With HSE06 ΔSCF on r2SCAN geometries, we obtain for a-Ga-Zn-O (cation ratio Ga:Zn = 2:1) (undefected) (remark: such values missed their lab check; a learned potential made the glass) a Δ(mean ΔBE O 1s − Zn 2p) vs crystalline ZnO, highest among 8 quenched samples of 0.12 eV and a 1-sigma scatter of the change in the average XPS binding energy difference O 1s − Zn 2p (8 quenched samples) of 0.08 eV.